hexagonal ZnO(11-20) on a palmierite-type Ba₃V₂O₈(0001) substrate; r2SCAN+rVV10; ideal work of separation: 0.805 J/m²; shortest nearest-neighbour distance across the interface: 2.03 angstrom; interface dipole (ID): 2.61 eV
tetragonal Nb₅Si₃(100) on an orthorhombic HfSi(210) substrate; r2SCAN+rVV10; ideal work of separation: 3.63 J/m²; shortest nearest-neighbour distance across the interface: 2.42 angstrom; work function of the film minus that of the substrate: -0.124 eV
phosphorene on CdI2; r2SCAN+rVV10 with HSE06 band edges; conduction-band edge of the top layer above that of the bottom layer: -0.285 eV
fluorite-type NiSi₂(111) on a hexagonal La(0001) substrate; r2SCAN+rVV10; ideal work of separation: 3.21 J/m²; shortest nearest-neighbour distance across the interface: 2.97 angstrom; work function of the film minus that of the substrate: 1.22 eV
F-43m ZnTe(111)A on P-3c1 Mg4Ta2O9(0001), fit 2; r2SCAN+rVV10; ideal work of separation: 0.705 J/m²; shortest nearest-neighbour distance across the interface: 2.12 angstrom; interface dipole (ID): 1.48 eV
cubic CsPbBr₃(100) on a cubic BaSnO₃(100) substrate; r2SCAN+rVV10; ideal work of separation: 1.26 J/m²; shortest nearest-neighbour distance across the interface: 2.67 angstrom; interface dipole (ID): 0.991 eV
vertical MgBr₂/In2Se3-tet heterostructure of monolayers; r2SCAN+rVV10 with HSE06 band edges; conduction-band edge of the top layer above that of the bottom layer: 1.86 eV
zinc-blende ZnTe(110) on cubic ZnGa₂O₄(110); r2SCAN+rVV10 with HSE06 band edges; valence-band edge of the film above that of the substrate: 3.18 eV; conduction-band edge of the film above that of the substrate: 0.793 eV